formula & system & theory & remark & anisotropic ¹⁸⁷Re hyperfine constant b (A∥ = a + 2b) [MHz] \\
\hline
monoclinic Ga2O3 & point defect Re_Ga, charge +1, spin 3/2, on the Ga site with 6 O at a mean 2.00 Å, about Cs symmetry, nucleus: Re with 6 O at 2.00 to 2.06 Å, part of the defect and with the most spin & HSE06 & transition-metal guests' couplings missed their lab check; the orbital term is left out, and may be large & 7.44 \\